DFT results

At the DFT-r2SCAN level, Cs2K2Cu3Ag in Pmm2 shows a density of states within about 0.4 eV of the Fermi level of 0.358 states/eV per atom, a highest zone-centre vibration of the computed cell of 233.6 cm⁻¹ and an energy of mixing from Cs4Cu3Ag and K4Cu3Ag in the Pmm2 structure of 14.75 meV/atom.
According to r2SCAN+rVV10, ordered SnS0.5Se1.25Te0.25 in P3m1, trigonal has a density of states within about 0.4 eV of the Fermi level of 0.149 states/eV per atom.
At the DFT-HSE06 level, LaZr3Al8 in P3m1, trigonal shows a density of states within about 0.4 eV of the Fermi level of 0.302 states/eV per atom.
At the optB86b-vdW level, ordered Zr0.5Ti1.5N in Imma, orthorhombic (at a pressure of 4 GPa) shows a density of states within about 0.4 eV of the Fermi level of 0.541 states/eV per atom.
According to DFT (LDA), Zr5NbC2N4 in P-6m2 has a density of states within about 0.4 eV of the Fermi level of 0.258 states/eV per atom.
At the DFT-PBEsol level, ZrNb3Pd4Ga4 in Cm, monoclinic shows a density of states within about 0.4 eV of the Fermi level of 0.444 states/eV per atom, a shear modulus (Hill average) of 70.52 GPa, a Young's modulus (Hill average) of 186.5 GPa, a highest zone-centre vibration of the computed cell of 263.8 cm⁻¹, an energy of mixing from NbPdGa and ZrPdGa in the I4mm structure of 3.296 meV/atom and a Poisson's ratio (Hill average) of 0.323.
According to DFT (LDA), TaNb2Au6Al3 in Cmmm, orthorhombic has a density of states within about 0.4 eV of the Fermi level of 0.504 states/eV per atom.
According to HSEsol, Hf3Ta5V4 in I4mm has a density of states within about 0.4 eV of the Fermi level of 0.889 states/eV per atom and an energy of mixing from Ta2V and Hf2V in the P4/nmm structure of 43.90 meV/atom.